First-principles data

Compound	Space group	Method	Result
CoLiCsI4	P21/m	r²SCAN+U+rVV10	computed E_gap 1.92 eV
ZnTa5	P4/mmm	DFT-r2SCAN	N(EF) including spin-orbit coupling 0.91 per eV per atom; cohesive energy including spin-orbit coupling 6.51 eV atom⁻¹
AuTmGe	P63mc	DFT-r2SCAN	L* value 80; a* (CIELAB colour) -2; b* value -4; C* (CIELAB color) 4
BiAuAg4	Pmma	DFT-r2SCAN	electron occupation of the 4d subshell per silver atom 9.9; silver 4d band centre (filled states only, Fermi level at zero) -4.81 eV; electron occupation of the 5d subshell per gold atom 9.8; gold 5d band centre (filled states only, Fermi level at zero) -4.51 eV; electron occupation of the 6s subshell per bismuth atom 1.9; bismuth 6s band centre (filled states only, Fermi level at zero) -11.08 eV